First-principles data

We ran r²SCAN+rVV10 on I-43d Th3P4(100) with a Fm-3m YP(100) overlayer and found that its shortest film–substrate distance is 2.74 Å and its interface dipole potential is 0.36 eV.
When R-3c InF3(0001) with a Fd-3m NdMg2(111) overlayer is calculated with r²SCAN+rVV10, the shortest film–substrate distance is 1.89 Å and the interface dipole potential is -0.93 eV.
We ran r²SCAN+rVV10 on I-42d CuBSe2(110) with a P63/mmc NbSe2(0001) overlayer and found that its shortest film–substrate distance is 3.33 Å and its interface dipole potential is 0.70 eV.
When Pm-3m ScAl3(100) on P4mm BaTiO3(100) is calculated with r²SCAN+rVV10, the shortest film–substrate distance is 2.36 Å and the interface dipole potential is -0.70 eV.
When R-3c GaF3(0001) with a Pm-3m PrMg(111) overlayer is calculated with r²SCAN+rVV10, the shortest film–substrate distance is 2.03 Å and the interface dipole potential is -3.52 eV.
When Cm AlGa3N4(010) [wurtzite (11-20)] with a P4/mbm Hf3Ge2(110) overlayer is calculated with r²SCAN+rVV10, the shortest film–substrate distance is 1.92 Å and the interface dipole potential is 0.05 eV.
When P-43m Cu3NbSe4(110) with a Fm-3m CoSi2(111) overlayer is calculated with r²SCAN+rVV10, the shortest film–substrate distance is 2.30 Å and the interface dipole potential is 1.18 eV.
We ran r²SCAN+rVV10 on R-3m GaGeTe(0001) with a Fd-3m SrPd2(111) overlayer and found that its shortest film–substrate distance is 2.59 Å and its interface dipole potential is -0.99 eV.